First-principles data

Calculations on MoCl5 adsorbed on a full inhibitor layer of isopropanol (bound by iPrOH → C3H7O* + ½ H2; 4.0 per nm²) on clean W(110) (1.48 nm² supercell) with rev-vdW-DF2//r2SCAN+rVV10 (remark: not checked against measurements; the inhibitors move aside, over an unknown barrier) yield a molecular adsorption energy (negative if bound) of -4.23 eV.

Calculations on O_i near the a-HfO2/a-InGaZn4O7 interface (at a depth of 4.3 Å in amorphous HfO2 from interface 1, bonded to 2 Hf + 1 O for q = +2 and to 3 Hf for q = -2) with HSE06 hybrid DFT (remark: one site in one model; not converged with the cell's size; this method missed its lab check) yield a trap energy ET − EV for the +1/0 transition, with respect to the a-InGaZn4O7 valence band of 1.18 eV, an Ec − E(+1/0), amorphous InGaZn4O7 of 1.29 eV, a trap energy ET − EV for the +1/0 transition, with respect to the a-HfO2 valence band of 1.01 eV and an Ec − E(+1/0), amorphous HfO2 of 4.55 eV.

With RPBE//rev-vdW-DF2, we obtain for the reaction MoCpCl* → MoCl* + (Cp)* on Mo(110) an activation barrier relative to the adsorbed reactant of 0.37 eV.

Calculations on a tungsten substitutional on indium (W_In) in InGaZnO4 [P2/m, monoclinic] (ordered-cation cell, In site, coordination number 6 (O), d_avg = 2.19 Å, M = 0 μB (q = +3), M = 1 μB (q = +2)) with HSE06 hybrid DFT yield a trap level Et − Ev (3+/2+) of 2.06 eV and a trap depth Ec − Et (3+/2+) of 0.96 eV.

Calculations on an O atom (bonded to 4 In; 2.97 Å from the defect) at an O vacancy holding one H (charge +1; as H on metal; the missing O was bonded to 2 In and 1 Zn; nearest metals Zn at 1.9 Å, In at 1.9 Å, In at 2.1 Å, Zn at 3.4 Å and Zn at 3.5 Å) in amorphous indium-zinc oxide (1:1 In:Zn) with LAK on r2SCAN geometries (remark: such values missed their lab check; a learned potential made the glass) yield a C_Q(¹⁷O) of 0.64 MHz.

With RPBE//rev-vdW-DF2, we obtain for Cl–H bond scission in adsorbed HCl on Ir(111) with a Cl precoverage of 6.8 × 10^14 cm⁻² (surface cell area 1.03 nm²) (remark: an adsorbed state may be short-lived) an activation barrier relative to the adsorbed reactant of 0.41 eV.

With r2SCAN+rVV10, we obtain for one Hf atom on free-standing monolayer 1T-HfS2 with one S vacancy in the upper face (where it lands from above) a Bader effective charge of Hf, positive for electron loss of 0.87 e, a Hirshfeld moment on Hf of 0.00 μB, a total magnetic moment of 0 μB, a shortest Hf–S interatomic distance of 2.43 angstrom and a smallest Hf···Hf distance of 2.94 angstrom.

With r2SCAN-D4/SMD//B3LYP-D4, we obtain for the cleavage of the Zr–O bond by HCl in water for the Zr(OH)2F-OZr(OH)3 cluster model of ZrO2 (microsolvated by 3 additional H2O, c(preassociated etchant) = 1 mol/L, entering ligand first adds to the metal center) (remark: this method missed its lab check; includes the metal's uptake of water; the metal may hold too few waters; forms with a further bridge, which can be much lower, were left out) a complexation free energy at 25 °C (reactant complex minus separated reactants) of -86.5 kJ/mol, a free energy of the Zr–Cl bond-forming transition state TS1 relative to the isolated reactants at 25 °C of -70.8 kJ/mol, a relative free energy of the pre-cleavage intermediate carrying a new non-aqua ligand on the metal (25 °C, sum of isolated reactants set to zero) of -109.0 kJ/mol, a Gibbs free energy of TS2 (Zr–O bond cleavage) relative to the separated reactants at 25 °C of -60.5 kJ/mol and a product-complex free energy at 25 °C, referenced to the free reactants of -78.6 kJ/mol.

With r2SCAN meta-GGA, we obtain for SiO2 [P3121, trigonal] (low-quartz structure, uniaxial strain ⊥ (10-10), laterally clamped) an elastic strain energy per atom under a tensile strain of 27% of 413.4 meV/atom, an elastic strain energy per atom under a tensile strain of 30% of 520.2 meV/atom, an elastic strain energy per atom under a tensile strain of 33% of 636.2 meV/atom, an elastic strain energy per atom under a tensile strain of 36% of 759.9 meV/atom and an elastic strain energy per atom under a tensile strain of 36.8% of 791.7 meV/atom.

With rev-vdW-DF2, we obtain for the splitting of surface-bound CH3CH2CHC into surface-bound CH3CHCHC and one hydrogen adatom on the nickel/silicon-terminated (010) face of NiSi (b the shortest axis, c the longest) a r(C···H) of the scissile bond in the transition structure of 1.66 angstrom, a rigid-slab imaginary frequency at the first-order saddle point, given as a positive number of 708 1/cm, a net Bader charge on the adsorbate in the activated complex of -1.77 e and a zero-point energy correction to the forward activation energy of -0.17 eV.

With r2SCAN meta-GGA, we obtain for thulium-doped ZrO2, monoclinic P21/c polymorph, 18.8% cation-site substitution, 4.69% of O sites vacant as compensation (no applied stress, one SQS realization with cell contents Zr26Tm6O61) (remark: not checked against measurements; the monoclinic phase is strongly distorted) a shortest cell edge in the pseudocubic setting of 5.211 angstrom, a second-longest pseudocubic lattice parameter of 5.214 angstrom and a largest of the three pseudocubic cell lengths of 5.348 angstrom.

Calculations on wz-GaN ((0001) film, equibiaxial in-plane strain -2%, uniformly polarized single domain) with r2SCAN+rVV10 (remark: not checked against measurements) yield an elastic constant C11 of 400 GPa, an elastic constant C12 of 168 GPa, an elastic constant C13 of 108 GPa, an elastic constant C33 of 449 GPa and an elastic constant C44 of 93 GPa.

Calculations on the Shockley partial with its Burgers vector at 30° to the dislocation line in InP [F-43m, cubic] (Burgers vector 1/6⟨112⟩, line along ⟨110⟩, glide plane (111), core structure: glide set, unreconstructed, dipole array with cores 20 Å apart) with HSE06 on r2SCAN geometries (remark: not checked against measurements; the cell has little or no gap, so it may not be converged) yield a total energy per unit length of dislocation line, E_core + Eel + ESF, In/P core average of 0.422 eV/Å.

With harmonic transition-state theory on rev-vdW-DF2, we obtain for the reaction IrCp(CO)2* → Ir(CO)2* + (Cp)* on Al/Ir-terminated IrAl(110) (remark: this method missed its lab check on barriers; DFT didn't follow the whole path) a log10 k_fwd (s⁻¹) at 200 °C of 8.4, a log10 k_fwd (s⁻¹) at 300 °C of 9.2, a log10 k_fwd (s⁻¹) at 400 °C of 9.8, a log10(k_rev/s⁻¹) at 300 °C, per site at unit coverages of 7.0 and a log10 of the reactive sticking coefficient at 300 °C of 0.0.

Calculations on the reaction GeH4(g) → GeH3* + H* (dissociative adsorption; GeH3 goes to the C atom and H to the Si atom) at the two atoms of one dimer (bare Si and bare C) on clean Si(001)-2×1 (2.36 nm² cell) with HSE06-D3(BJ)//r2SCAN+rVV10 (remark: not checked against measurements) yield a reactant adsorption energy (negative if bound) of -0.54 eV, a ΔE_rxn from the separated reactants to the product of -2.25 eV and a reaction energy for the lowest-energy site found, from separated reactants to product of -2.69 eV.

With rev-vdW-DF2, we obtain for the band of the twist of SiH2 bonded to Ge and Si (mixed with the wag of SiH2 bonded to Ge and Si; one mode per cell) at the reacting site after the step Si2H6(g) → Si2H5* + H* (at the two atoms of one dimer (bare Si and bare Ge)) on clean Si(001)-(2×1) surface (cell area 2.4 nm²) (remark: the product may have lower forms) a harmonic normal-mode frequency of 628 1/cm.

With HSE06 ΔSCF on r2SCAN geometries, we obtain for a defect pair of a vacant titanium site and a hydrogen interstitial (Va_Ti–H_i) in rutile TiO2 (charge -3, atom: Ti with 6 O at 1.81 to 2.11 Å, 2.8 Å from the defect) (remark: such values missed their lab check, which had only other elements) a Ti 2p XPS chemical shift relative to the defect-free host of -0.53 eV.

Calculations on a Cl atom (bonded to H, and to Hf of the surface; donating an H bond to O) of intact adsorbed HCl on hydroxylated monoclinic HfO2(-111), with 2.3 terminal OH and 2.3 bridging OH per nm² (coverage 0.76 per nm²) with HSE06 ΔSCF on r2SCAN+rVV10 geometries (remark: its lab check passed, but had no case like this; at best metastable, as a reacted form is lower) yield a BE(Cl 2p3/2) relative to E_vac of the surface prior to adsorption (single-line experimental calibration) of 205.59 eV.

With r2SCAN on r2SCAN+rVV10 geometries, we obtain for the reaction Si-O + NH3 → Si-NH2 + H-O of one molecule with one Si-O bond in Si27C18O45H54 model of porous organosilicate glass (SiCOH) with two methyls for every three silicon atoms (attack on Si bonded to 3 O and 1 C, cleaving one typical 1.62 Å bond to O that bridges 2 Si at 152°) (remark: barely checked against measurements; the glass is a bond-switching model; probably about 0.2 eV too low, to judge by coupled cluster on molecules) an E(TS) − E(free molecule) − E(empty glass) of 1.72 eV and a ΔE‡ relative to the molecule's lowest minimum beside the bond of 1.93 eV.

Calculations on gaseous Au(PMe3) (name: (trimethylphosphine)gold) with binary-encounter-Bethe (BEB) theory on Hartree-Fock orbitals with an ωB97M-V threshold (remark: not checked against measurements; Hartree-Fock's electronic state may differ from DFT's) yield a Maxwellian-averaged ionization rate coefficient at an electron temperature of 2 eV of 2.2e-15 m³/s, a Maxwellian-averaged ionization rate coefficient at an electron temperature of 3 eV of 8.8e-15 m³/s, a Maxwellian-averaged ionization rate coefficient at an electron temperature of 5 eV of 3.6e-14 m³/s and a Maxwellian-averaged ionization rate coefficient at an electron temperature of 10 eV of 1.5e-13 m³/s.

Calculations on F on O's site in amorphous In-Zn oxide (In:Zn = 1:5) (at an O site originally bonded to Zn at 1.94 Å, Zn at 1.94 Å, Zn at 1.96 Å, Zn at 1.96 Å) with HSE06 hybrid DFT (remark: a learned potential made the glass; not checked against measurements; one site in one model; includes a lasting rearrangement of the glass) yield a trap depth Ec − Et (+/−) of -0.71 eV.

With optB88-vdW//rev-vdW-DF2, we obtain for cleavage of chlorine from surface-bound SiCl3F, with SiCl2F and Cl both staying adsorbed, on NiSi2(111) terminated by silicon (remark: the same calculation in rev-vdW-DF2 missed its lab check) an activation barrier relative to the adsorbed reactant of 0.74 eV and a transition-state energy relative to the gas-phase reactant of 0.24 eV.

Calculations on an In atom (neighbours O at 2.04, 2.10, 2.10, 2.25 and 2.37 Å; nearest metal Ga at 2.97 Å; 2.33 Å from the defect) at an O vacancy (charge +1; the missing O was bonded to 1 In and 2 Ga; nearest metals Ga at 1.8 Å, Ga at 1.8 Å, In at 2.3 Å, Zn at 3.1 Å and Ga at 3.4 Å) in amorphous mixed oxide of indium, gallium and zinc in the atomic proportions 1:1:2 with r2SCAN meta-GGA (remark: a learned potential made the glass; this form is never the stable one in HSE06) yield a s-projected atomic spin population (PAW sphere) of -0.001 electrons, a np↑ − np↓ within the atomic PAW sphere of 0.002 electrons and a d component of the site-projected spin magnetisation (PAW sphere) of 0.006 electrons.

Calculations on the reaction CH3C(CH3)O(a) → CH3CCH3(a) + O(a) on Al-terminated γ-TiAl(110) with rev-vdW-DF2 (remark: this method missed its lab check) yield an activation barrier relative to the adsorbed reactant of 0.24 eV and a transition-state energy relative to the gas-phase reactant of -1.33 eV.

Calculations on the gas-phase dissociation CS⁺ → C + S⁺ with ωB97M-V//ωB97X-D3(BJ) (remark: not checked against measurements) yield a reaction energy for dissociation at 0 K of 6.27 eV.

With r2SCAN meta-GGA, we obtain for a threefold-coordinated Si defect (bonded to three Si) to which H is added, near the interface of Si2N2O on (001)-oriented Si (located in Si, interface 2 at a distance of 1.0 Å) (remark: one site in one model; this method missed its lab check) a Si-H bond length, charge state 0 of 1.475 angstrom, a harmonic-approximation Si-H stretch wavenumber ν̃ at q = 0 of 2279 1/cm, an anharmonic ν(Si-H), q = 0 of 2219 1/cm, a harmonic Si-D stretching-mode wavenumber in the 0 charge state of 1640 1/cm and an anharmonic Si-D stretching frequency, charge state 0 of 1609 1/cm.

Calculations on the reaction [C2H3O2]* + Ru(EtCp)2 → EtCp* + [C2H3O2]Ru(EtCp)* (Ru(EtCp)2 = bis(ethylcyclopentadienyl)ruthenium) at a full inhibitor layer of acetic acid (bound by AcOH + OH* → C2H3O2* + H2O; 5.4 per nm²) on amorphous Al2O3 with 7.2 OH per nm² (1.11 nm² cell, gas at 10 Pa) with transition-state theory on ωB97M-V//r2SCAN+rVV10 (remark: not checked against measurements; from a constrained structure, not a true saddle; one patch of a glass that a learned potential made; the reference layer relaxed to a lower form; the slab has a lower form; with estimated vibrations) yield a log10 of the reaction probability per impingement at T = 250 °C of -49.1.

With LC-ωPBE-D3(BJ)/SMD//B3LYP-D4, we obtain for H3PO4-promoted Si–N hydrolysis of the silicon nitride model cluster SiF3-NH2 in water (microsolvated by 3 extra waters, 1 mol/L etchant, associative route) (remark: this method missed its lab check; the change with temperature is unreliable; ωB97M-V's Si-N barriers are far below those from measured etch rates) a base-10 logarithm of the per-bond Eyring rate in s⁻¹ at 80 °C and an etchant concentration of 1 mol L⁻¹ of 1.9 and a base-10 logarithm of the per-bond Eyring rate in s⁻¹ at 160 °C and an etchant concentration of 1 mol L⁻¹ of 4.2.

With PBE0-D3(BJ)//ωB97X-D3(BJ), we obtain for the gas-phase dissociation GaHBr → GaBr + H (remark: not checked against measurements) a D_0 of 0.99 eV.

With TASK, we obtain for H_i close to the Si(001)–Si3N4 boundary (0.3 Å into the Si from interface 2, bonded to 1 N at charge +1, bonded to 1 N at charge -1) (remark: one site in one model; the H stays a proton, with its electrons on the stack's own atoms; the same calculation in HSE06 missed its lab check) a defect effective U parameter centered on charge state 0 of 0.38 eV.

Calculations on the gas-phase dissociation ZrCp2Cl → ZrCp2 + Cl with PBE0-D3(BJ)//ωB97X-D3(BJ) (remark: not checked against measurements) yield a D_0 of 5.15 eV.

With ωB97M-V/C-PCM//B3LYP-D4, we obtain for hydrolytic Si–N scission by liquid H2O in a Si(NH2)2(OH)-NHSiH3 cluster representing silicon nitride (in neat water with 3 additional explicit waters, associative route) (remark: this method missed its lab check; the change with temperature is unreliable; ωB97M-V's Si-N barriers are far below those from measured etch rates) a common logarithm of the transition-state theory (TST) rate per bond per second in pure water at 80 °C of 1.2 and a common logarithm of the transition-state theory (TST) rate per bond per second in pure water at 160 °C of 2.0.